Computed values

HSE run on Ge2TiW in P-6m2 finished: theoretical Eg = 0.00 eV
BLYP run on GePbSTe in Cm finished: theoretical Eg = 0.61 eV
WC run on Al2ScSr in Amm2 finished: theoretical Eg = 0.00 eV
GGA-PBEsol run on Ba2O6PtTi in Fm-3m, on the lattice of Ba2ZrPtO6 finished: theoretical Eg = 0.72 eV
HSE run on As4GaPSb4 in R3m, on the lattice of In4GaPAs4 finished: theoretical Eg = 0.00 eV
HISS run on S3SeTe2Zr3 in Cm finished: theoretical Eg = 1.09 eV
HSE run on Ca2Au3Ga in Cm finished: theoretical Eg = 0.00 eV
HISS run on N2Nb2RuTi in Imm2, on the lattice of TiMo2RuN2 finished: theoretical Eg = 0.00 eV
r2SCAN0 run on ferroelectric orthorhombic hafnium oxide, -3% biaxial strain in the (001) plane, other dimensions held finished: theoretical Eg = 7.28 eV; vs measured: HfO2 (phase not stated): band gap = 6.0 eV (gate oxide)
GGA-PBEsol run on CrRh4 in I4/m, -1% uniaxial strain along [100] finished: theoretical Eg = 0.00 eV
AM05 run on GaAlNAs in P2221 finished: theoretical Eg = 0.00 eV
evGW0@r2SCAN run on Ag2Cl6PbSr in R-3, at 1.5 GPa finished: theoretical Eg = 5.30 eV